compound; space group; system; theory; q_Bader(O) for one atom 1.9 Å from the defect center (lower of 2 distinct values at this distance) [e]; q_Bader(O) at 1.9 Å from the defect centre (mean of 2 atoms, higher-valued of 2 distinct sets there) [e]; Bader charge on a single O atom at 2.1 Å from the defect centre [e]; Bader charge on a single O atom at 2.8 Å from the defect centre [e]; Bader charge on a single Hf atom at 2.8 Å from the defect centre [e]; average net Bader charge of 2 oxygen atoms at a distance of 2.9 Å from the defect centre [e]
monoclinic HfO2; P21/c; Nb on Hf's site next to interstitial H, charge 0; r²SCAN; -1.31; -1.24; -1.32; -1.26; 2.65; -1.33